Calculated properties

| Formula | Space group | Case | Theory | Remark | Result | observed |
|---|---|---|---|---|---|---|
| CuCo3 | Pm-3m | - | MACE-MPA-0 (machine-learned potential) | - | atomic volume 11.2 Å³ per atom | - |
| GeSiO4 | Cmmm | oxygen-site nitrogen (next to 2 Ge and 1 Si), 6.25% N doping, -1% biaxial strain in the (001) plane ({001} in the parent tetragonal cell) | DFT-PBEsol | doubtful | largest local magnetic moment (spin contribution) 0.522 μ_B | - |
| Hf3InN4 | Pm-3m | - | PET-OMAD-S (machine-learned potential) | - | atomic volume 11.8 Å³ per atom | - |
| wurtzite MgO (10-10) surface | - | t_film = 17.2 Å | DFT-HSE06 | - | electron affinity 2.15 eV | MgO (rocksalt, Fm-3m): electron affinity 0.85 eV (300 K) |
| Na2Sr2CS | P-6 | neutral Na vacancy (6-fold site), 36-atom cell | revPBE+D3(BJ) | - | net spin magnetic moment per cell 1 μ_B; largest local magnetic moment (spin contribution) 0.403 μ_B | - |
| beta-Co (110) surface | - | t_film = 4.9 Å | DFT-PBE | doubtful | E_surf 2.99 J/m^2 | Co (Fm-3m): mean surface energy 1.95 J/m² (solid-vapour, near melting point) |
| theta-Al2O3 (100) surface | - | t_film = 11.5 Å | HSE06@PBE | - | electron affinity 2.07 eV | Al2O3 (amorphous): electron affinity 3 eV |
| HfSnS4 | Imma | (110) surface, 7.7 Å film | HSE06@PBE | - | computed direct gap Eg,dir 1.816 eV | - |